{"formula": "α-alumina", "sg": "#167", "case": "zirconium–hydrogen defect pair (Zr_Al–H_i), charge -2, spin 1, about C3 symmetry, nucleus: Zr with 1 H at 1.78 Å and 6 O at 2.15 to 2.26 Å, part of the defect and with the most spin", "xc": "r²SCAN on HSE06 geometries", "remark": "hardly checked against measurements for such a metal; much of the isotropic part may be the PAW potential's error; the isotropic part is numerically unsure by about 3 MHz; the orbital term is left out, and may be large; the isotropic part lacks core polarization; in a test radical the isotropic part was over 25% off the all-electron value", "a_iso(⁹¹Zr) [MHz]": 122}
{"formula": "HZO (HfZrO4)", "sg": "#7", "case": "nitrogen–tantalum defect pair (N_O–Ta_Hf), polar orthorhombic phase, Hf and Zr in alternate (001) planes, charge -1, spin 1/2, on the O site with 2 Hf and 2 Zr at a mean 2.19 Å, about C1 symmetry, nucleus: Zr with 7 O at 2.04 to 2.25 Å, 3.46 Å from the atom with the most spin", "xc": "DD-PBE0 on HSE06 geometries", "remark": "hardly checked against measurements for such a metal; the isotropic part is numerically unsure by about 3 MHz; the isotropic part lacks core polarization", "a_iso(⁹¹Zr) [MHz]": -12.2}